Calculated properties

[RPBE//rev-vdW-DF2] adsorbed layer of Br atoms on Mo(321), surface cell area 1.11 nm² (remark: a forced packing, past saturation): E_form per adsorbate (mean, 12.6 nm⁻², Br2(g) reference) = -0.99 eV
[rev-vdW-DF2//r²SCAN+rVV10] α-cristobalite SiO2(101) with 4.9 single silanols per nm², etch step (*O)3SiH + HF(g) → (*O)3SiF + H2(g) (HF replacing H), 1.63 nm² cell (remark: not checked against measurements): reactant adsorption energy (negative if bound) = -0.64 eV, ΔE (separated reactants → separated products) = -1.31 eV, reaction energy before product desorption (relative to isolated reactants) = -1.38 eV, desorption energy E_des of the volatile product = 0.07 eV
[HISS] N occupying the oxygen site in amorphous 3:1:1 In-Ga-Zn oxide, on a threefold-coordinated O site with Ga (1.85, 1.95 Å) and In (2.16 Å) neighbors in the pristine host (remark: a learned potential made the glass; not checked against measurements, and a related check on crystals missed; one site in one model): reaction energy E_r for occupying the vacant O site from ½N2 (charge state going from 0 to -1, electron chemical potential at the CBM, negative if downhill) = 0.35 eV, reaction energy E_r for occupying the vacant O site from ½N2 (charge state going from +2 to -1, electron chemical potential at the CBM, negative if downhill) = 2.40 eV
[transition-state theory on RPBE with r²SCAN+rVV10's prefactor] isolated Cu adatom on a pseudomorphic Nb monolayer on W(110) (remark: not checked against measurements; the added element's arrangement is assumed): jump rate per path along the easiest diffusion direction at 25 °C = 2.8e+08 s⁻¹, jump rate per path along the easiest diffusion direction at 100 °C = 1.5e+09 s⁻¹, jump rate per path along the easiest diffusion direction at 250 °C = 9.7e+09 s⁻¹, jump rate per path along the easiest diffusion direction at 400 °C = 2.8e+10 s⁻¹
[DFT (LDA)] anatase TiO2 with 1 In for Ti and 1 V for Ti in 8 formula units, lowest arrangement found, stress-free, space group Cmm2, the ideal anatase cell's axes a ≤ b (remark: the same calculation in r2SCAN+rVV10 missed its lab check; the cell is polar, so this may be a frozen ferroelectric's response): wavenumber of the soft transverse optical phonon polarised along a = 91 1/cm, soft-mode frequency along the b axis = 245 1/cm, frequency of the soft mode polarized along c = 349 1/cm, soft-mode fraction of the ionic dielectric tensor component ε_ion,aa = 0.42, Δε_soft/ε_ion along b = 0.58, soft-mode fraction of the ionic dielectric constant along c = 0.23
[ωB97M-V//ωB97X-D3(BJ)] the gas-phase dissociation Ta(NtBu)F⁺ → TaF⁺ + NtBu (remark: not checked against measurements): E_diss at 0 K = 6.30 eV
[rev-vdW-DF2] Cu_6 on graphene, minimum-energy configuration found, non-reacted with the surface (remark: the same calculation in r2SCAN+rVV10 missed its lab check): −E_form per atom of the adsorbed cluster, relative to isolated adatoms (positive = stable) = 1.62 eV, dissociation energy for loss of one atom as an isolated adatom = 2.19 eV, energy per atom above the bulk-metal reference = 1.58 eV, cohesive energy per atom of the adsorbed cluster, including its bonding to the surface, vs. free atoms (positive = bound) = 2.02 eV, energy required to break up into separate 4- and 2-atom clusters on the surface = 1.96 eV, energy required to break up into separate 3- and 3-atom clusters on the surface = 2.45 eV
[scalar-relativistic MP2] Ar–Ca pair (neutral atoms, isolated), lowest state identified, atoms colliding head-on, vs. initial relative kinetic energy (remark: not checked against measurements): classical turning point at 1000 eV = 0.4673 Å, classical turning point at 3000 eV = 0.3032 Å
[PBE0-D3(BJ)//ωB97X-D3(BJ)] gas-phase electron–AsCl3 collision process yielding the AsCl2⁺ fragment ion, a neutral Cl atom and 2 free electrons (remark: not checked against measurements): thermochemical onset at 0 K = 11.82 eV
[r²SCAN+rVV10] hydrogenated amorphous silicon, with 10% H (modelled as H12Si108), reaction Si-Si + NH3 → Si-NH2 + H-Si of one molecule with one Si-Si bond, at one 2.37 Å bond picked as typical, with the attacked Si bonded to 4 Si, and the leaving Si to 4 Si at angles of 90°, 96° and 116° to the bond, in the product (remark: a learned potential made the glass; other bonds change too): Si(attacked)–Si(leaving) distance = 3.38 Å, distance between the attacked Si and the N of the molecule = 1.81 Å, interatomic distance between the reacting molecule's N and the migrating H = 3.50 Å, distance between the leaving Si and the transferred H = 1.55 Å
[a mean-field microkinetic model on RPBE//rev-vdW-DF2 (worse than guessing on published processes)] Rh thermal ALD on Rh(111) with CpRh(cod) as precursor and H2 as co-reactant, doses: 10 Pa for 2 s then 100 Pa for 10 s, with 5 s purges, cod: 1,5-cyclooctadiene (remark: this model missed its lab check; the model has no sink for the precursor's carbon, so any that stays limits growth; no growth of Rh; that may be false, as this functional puts deposition too far uphill): net Rh gain per ALD cycle at a substrate temperature of 100 °C = 0.00 atoms/nm², net Rh gain per ALD cycle at a substrate temperature of 200 °C = 0.00 atoms/nm², net Rh gain per ALD cycle at a substrate temperature of 300 °C = 0.00 atoms/nm², net Rh gain per ALD cycle at a substrate temperature of 400 °C = 0.00 atoms/nm²
[optB88-vdW//rev-vdW-DF2] dissociation of adsorbed cyclo[C(C(CH3)2)CHCHC(CH3)(O)CHCH] into cyclo[C(C(CH2)(CH3))CHCHC(CH3)(O)CHCH]* and H* on Ru(10-11) (remark: not checked against measurements): reaction energy with each species adsorbed separately = -0.44 eV
[harmonic transition-state theory on RPBE//rev-vdW-DF2] the reaction Al(N(CH3)2)I* → Al(N(CH3)2)* + I* on Al-terminated γ-TiAl(110) (remark: the saddle has no imaginary mode on a rigid slab): log10 k_fwd (s⁻¹) at 200 °C = 3.9, log10 k_fwd (s⁻¹) at 300 °C = 5.4, log10 k_fwd (s⁻¹) at 400 °C = 6.5, 300 °C reverse rate constant per site at unit coverages, log10(k/s⁻¹) = 11.5
[RPBE at r²SCAN's lattice] beta-gallium oxide (C2/m), C_O-Zn_Ga associate, charge +3, at a 4-fold site of Ga and a 3-fold site of O, C1 symmetry, local vibrational mode: the 3rd highest of 3, mostly of atoms other than the defect's C (remark: its lab check passed, but had no case like this): ω_harm = 1032 1/cm
[ωB97M-V//ωB97X-D3(BJ)] gaseous InMe2(OSiMe3), name: dimethyl(trimethylsiloxo)indium (remark: not checked against measurements): VIE = 9.27 eV, IP_ad = 8.53 eV, EA (adiabatic) = 0.69 eV, first VDE of the corresponding monoanion = 1.63 eV
[DFT-r2SCAN] asymmetric 26.5° grain boundary (7 -12 4)/(-13 -6 2) (Σ19) in L12 Al3Sc (remark: a lower structure may exist; may depend on the cell's size): interface excess volume per area = 0.49 Å, d_min(Al-Al) = 2.45 Å, minimum Al-Sc internuclear distance = 2.60 Å, d_min(Sc-Sc) = 3.21 Å
[scalar-relativistic r²SCAN] Sr–Ru pair (neutral atoms, isolated), different orbitals for different spins, lowest state found (remark: the basis may hold a barely bound electron too tightly): mean-square total spin ⟨S²⟩ at a distance of 0.4 Å = 1.00
[rev-vdW-DF2 on r²SCAN+rVV10 geometries] P-doped amorphous SiO2 (PSG) with eight Si atoms for every P atom (simulation cell Si32P4O74), one H2 molecule, energetically preferred site in one glass model, centered 3.06 Å from the nearest atom of the unperturbed network, closest approach H–O at 2.70 Å (remark: not checked against measurements; the glass is a bond-switching model): solution energy E_sol (gas-phase reference, negative = bound) = -0.14 eV
[CCSD(T)//ωB97X-D3(BJ)] gas-phase ion-pair formation e⁻ + SnH2(thf) → SnH(thf)⁺ + H⁻ + e⁻, thf: tetrahydrofuran (remark: not checked against measurements): thermochemical onset at 0 K = 7.78 eV
[transition-state theory on ωB97M(2)//PBE0-D3(BJ)] the gas-phase reaction Rh(EtCp)(cod) + H2 → RhH(cod) + EtCpH, cod: 1,5-cyclooctadiene (remark: not checked against measurements; the saddle lies below the separated products; far from the other functionals; oxidative addition wasn't searched): log10 of the effective first-order rate constant in s⁻¹ for 100 Pa of coreactant at 200 °C = -16.0, log10 of the effective first-order rate constant in s⁻¹ for 100 Pa of coreactant at 300 °C = -12.1, log10 of the effective first-order rate constant in s⁻¹ for 100 Pa of coreactant at 400 °C = -9.7
[r²SCAN on HSE06 geometries] alpha-Al2O3 (R-3c), Ge on Al's site next to a vacancy of Al, charge +1, spin 3/2, about C3 symmetry, nucleus: O with 4 Al at 1.84 to 2.02 Å, 2.74 Å from the atom with the most spin, mean of 3 alike (remark: a state with opposed spins is lower; the ground state is unsure): oxygen-17 quadrupole coupling constant (QCC) = 1.68 MHz, Voronoi spin population of the atom = 0.025 electrons
[r²SCAN-D4//ωB97X-D3(BJ)] gas-phase InCl3(PH3) fragmentation yielding InCl3 and PH3 (remark: not checked against measurements): BDE at 0 K = 0.72 eV
[TASK] interstitial H in the near-interface region of the Al2O3/GaN(0001) system, a-Al2O3/GaN(0001) (Ga face) interface 1, 0.6 Å into the a-Al2O3, 1 O bonded at q = +1, 1 Al bonded at q = -1 (remark: one site in one model; one charge is only metastable; its depth differs with its charge; the same calculation in HSE06 missed its lab check): thermodynamic charge-state transition energy (+1/0) from the valence band top of GaN = 4.61 eV
[r²SCAN on HSE06 geometries] 4H-silicon carbide, Al_Si-C_i associate, 4H polytype, charge 0, spin 1/2, on the quasi-cubic site of Si, about Cs symmetry, nucleus: Si with 5 C at 1.84 to 1.98 Å, 1.98 Å from the atom with the most spin (remark: the isotropic part lacks core polarization): ²⁹Si Fermi contact term = 28.1 MHz, ²⁹Si dipolar hyperfine coupling T (A∥ = a_iso + 2T) = 2.01 MHz
[LAK] BaPb3 (R-3m), r2SCAN structure: product of bulk resistivity and electron mean free path for current along a, with constant mean free path = 34.3 ×10⁻¹⁶ Ω m², (ρ₀λ)_c, constant mean free path = 12.5 ×10⁻¹⁶ Ω m², ρ×λ figure of merit (constant mean free path, from the isotropic average of the conductivity tensor) = 21.7 ×10⁻¹⁶ Ω m²
[CCSD(T)//PBE0-D3(BJ)] gas-phase reaction CH3C(CH2)NH2 → CH2CCH2 + NH3 (remark: not checked against measurements): reaction enthalpy at 298 K = 127.7 kJ/mol
[r²SCAN-D4//ωB97X-D3(BJ)] electron-induced heterolytic cleavage RhF(NH2) → Rh(NH2)⁺ + F⁻ in the gas phase (remark: not checked against measurements; a ground state's spin is unsure): thermochemical onset at 0 K = 8.56 eV
[DFT-r2SCAN] HfO2:(La,W) in the polar Pca2₁ phase, on 6.25% and 3.12% of cation sites respectively, unstressed, a single quasi-random Hf29La2WO64 supercell, uniform P reversal in which polar and spacer layers trade places (remark: the same calculation in r2SCAN+rVV10 missed its lab check; another path to the same state is lower; real films switch at far lower fields): E_c,int from the path's maximum slope, forward direction = 14.6 MV/cm, backward intrinsic coercive field (maximum-slope estimate from the switching path) = 9.8 MV/cm
[r²SCAN + Boltzmann transport with a constant mean free path] rock-salt zirconium nitride, r2SCAN-relaxed structure (remark: not checked against measurements): transverse Lorentz-force magnetoresistance Δρ/ρ (mean over three axes, B × MFP = 100 T nm) = 0.63 %, transverse Lorentz-force magnetoresistance Δρ/ρ (mean over three axes, B × MFP = 1000 T nm) = 9.2 %, orbital LMR at B × MFP = 100 T nm (mean of three axes) = 0.42 %, orbital LMR at B × MFP = 1000 T nm (mean of three axes) = 3.8 %
[RPBE on rescaled r²SCAN geometries] CuAl2 (I4/mcm), free-standing 1.35 nm diameter [100] nanowire, 60 atoms per repeat, as Al40Cu20, 300 K, current along the wire (remark: not checked against measurements; partly reconstructed from the ideal cut; the k-mesh may miscount a channel): ballistic conductance G_b = 8.13 G₀, Sharvin conductance per unit cross section G_Sh/A = 0.421 ×10¹⁵ S/m², (G_bal/A)/(G_bal/A)_bulk = 0.447, (σ/τ)/(σ/τ)_bulk at equal constant τ = 0.194
[r²SCAN+rVV10] RuCp2 adsorbed on bare β-Si3N4(0001), coverage 0.67 per nm², intact (remark: partly dissociated, with a bond stretched by over 18%; the surface is metastable, as it has a lower form): min. d(Ru–Si), adsorbate Ru to surface Si = 2.57 Å, min. d(C–Si), adsorbate C to surface Si = 1.97 Å, min. d(C–N), adsorbate C to surface N = 1.45 Å, largest change in Ru-C bond length on adsorption = 0.559 Å, largest change in d(C–C) from the free to the adsorbed molecule = 0.124 Å, largest change in C-H bond length on adsorption = 0.114 Å
[r²SCAN+rVV10] La-substituted wurtzite AlN (8.33% cation-site substitution), (0001) epitaxial film, +3% biaxial strain, alloy modeled by one Al44La4N48 SQS: mean q_B(Al) = 2.49 e, mean q_B(La) = 1.83 e, mean q_B(N) = -2.43 e